HfVS2Se2, neutral S vacancy (next to 1 Hf and 2 V) in a sheet, 36-atom cell, from the pure elements by optPBE-vdW (remark: doubtful: it includes the strain energy of another functional's geometry) -> formation energy 1.65 eV
Pb2CdSnSe4 (R3m), (11-20) surface, 8.4 Å film by HSE06 -> computed E$_{gap}$ 1.63 eV
tetragonal YZn$_{6}$Ga$_{2}$ (P4/mmm), lanthanum-on-yttrium substitution, 1-in-4 replacement by PBEsol -> electronic density of states near the Fermi level (within about 0.4 eV) 0.244 states/eV per atom
monoclinic GaNbO$_{4}$ (gallium niobate) (C2/m), aluminum-on-gallium substitution, 1-in-6 replacement by r2SCAN -> lattice parameter along the a axis 12.42 Å, cell length b 3.792 Å, length of lattice vector c 6.600 Å, ⟨d$_{NN}$⟩ (dopant site, 6-fold coordination) 1.921 Å, ΔV$_{atom}$/V$_{atom}$ -0.933 %
tetragonal Ag$_{12}$CuIn$_{3}$ (P4/mmm), neutral missing indium atom (site 1 of 2), 32 atoms/cell by HSE03 -> electronic density of states near the Fermi level (within about 0.4 eV) 0.262 states/eV per atom
trigonal In$_{3}$B$_{3}$P$_{5}$As (P3m1), cadmium-on-indium substitution (site 2 of 3), 1-in-9 replacement by TM -> electronic density of states near the Fermi level (within about 0.4 eV) 0.131 states/eV per atom
orthorhombic LaRhNiAl$_{2}$ (Cmme), copper-on-rhodium substitution, 1-in-6 replacement by HSE06 -> substitution energy 2.10 eV
BiAlLa6 (No. 123), neutral La vacancy (next to 2 Al, 2 Bi and 8 La), relative to the pure elements, supercell of 32 atoms by r2SCAN -> formation energy 0.81 eV
rhombohedral ordered Sc$_{0.6}$In$_{0.2}$Ga$_{0.2}$N (R3m) by HSE06 -> computed widest DOS gap near the Fermi level E$_{F}$ 1.727 eV, computed E$_{LUMO}$ − E$_{HOMO}$ 1.727 eV
PdGeSe$_{4}$, neutral missing selenium atom (next to 2 Ge and 1 Pd) in a sheet, 36 atoms/cell by HSE12 -> computed E$_{LUMO}$ − E$_{HOMO}$ 0.848 eV
Zr5Ti4Ir4 (I4/m) by MS1 -> electronic density of states near the Fermi level (within about 0.4 eV) 0.905 states/eV per atom
triclinic K$_{2}$SnSe$_{3}$ (P$\bar{1}$), neutral selenium on the tin site, 36-site supercell, all Δμ = 0 relative to the elemental phases by AM05 (remark: doubtful: it includes the strain energy of another functional's geometry) -> formation energy 1.99 eV